According to rev-vdW-DF2, an ordered monolayer of the thiol C8H18S (R-SH → RS* + ½ H2, R = octyl) on bare Ni(111) (4.81 molecules per nm², 1 per cell) (remark: not checked against measurements; uncertain by about 0.2 μB) has an adsorption-induced change in the spin magnetic moment of the ferromagnetic slab of -0.4 μB per molecule.